We ran HSE on K₄ZnCd₃O₆ (#1) (remark: doubtful: it includes the strain energy of another functional's geometry) and found that its mixing energy relative to K₂Cd₂O₃ and K₂Zn₂O₃ in the P21/c structure is 1.321 meV/atom.